Calculated properties

Q: What does HSE06-D3(BJ)//r2SCAN+rVV10 give for the reaction O-H* + Hf(NMe2)4 → O-Hf(NMe2)3* + HNMe2 (Hf(NMe2)4 = tetrakis(dimethylamido)hafnium) at a full inhibitor layer of ethanol (bound by EtOH + OH* → C2H5O* + H2O; 3.4 per nm²), less one molecule per cell, on a-MoO3 with 4.1 OH/nm² (Mo native oxide model) (1.46 nm² surface unit cell) (remark: not checked against measurements; its electronic state is in doubt; may be too low, as electrons probably enter the slab's coarsely sampled conduction band; one patch of a glass that a learned potential made)?
A: The reaction energy (from the separated reactants to the adsorbed products) is -2.42 eV and the reaction energy (from the separated reactants to the separated products) is -1.37 eV.

Q: What does r2SCAN+rVV10 give for the reaction Ge-H* + Ge2H6 → Ge-GeH3* + GeH4 on H-covered Si0.5Ge0.5(100)-(2×1) in which both atoms of every dimer carry one H each (1.22 nm² surface unit cell) (remark: not checked against measurements; one random arrangement of the alloy)?
A: The reaction energy (from the separated reactants to the adsorbed products) is -0.46 eV, the reaction energy (from the separated reactants to the separated products) is -0.27 eV and the desorption energy of the gaseous product is 0.18 eV.